Calculated properties

With r2SCAN-L, we obtain for Ru2Al3 (#139) (ε_[100] = -0.75%, uniaxial) (remark: doubtful: the average over energy may be far from the value at the Fermi level itself, and can even change the other way) a DOS within ~0.2 eV of EF of 0.255 states/eV per atom.

Calculations on FeSi (F-43m) with WC yield a DOS within ~0.2 eV of EF of 1.541 states/eV per atom, an average vF of 2.006 10⁵ m/s, a DOS spin polarization near EF of -68.11 % and a maximum local spin moment of 1.058 μB.

Calculations on Mg2Ti4CN (#164) (ε_[0001] = -1%, uniaxial) with HSE06 hybrid DFT yield a DOS within ~0.2 eV of EF of 0.404 states/eV per atom.

With r2SCAN+SOC, we obtain for TaGeW2Si2 (#38) (same cell size and shape as HfGeW2Si2) a DOS within ~0.2 eV of EF of 0.522 states/eV per atom.

With OFR2, we obtain for Hf4WC2N3 (#107) a DOS within ~0.2 eV of EF of 0.342 states/eV per atom.

With r2SCAN meta-GGA, we obtain for Cr2Ir (Cmcm) (+3% biaxial strain in the (001) plane, other dimensions held) (remark: doubtful: the average over energy may be far from the value at the Fermi level itself, and can even change the other way) a DOS within ~0.2 eV of EF of 1.056 states/eV per atom.

With r2SCAN meta-GGA, we obtain for Sn3Ge6C (R3m) a DOS within ~0.2 eV of EF of 0.231 states/eV per atom.

Calculations on Sc4RuCo3 (P4/mmm) with PBEsol+SOC (remark: doubtful: the k-mesh, or the interpolation on it, may be too coarse) yield a DOS within ~0.2 eV of EF of 0.374 states/eV per atom.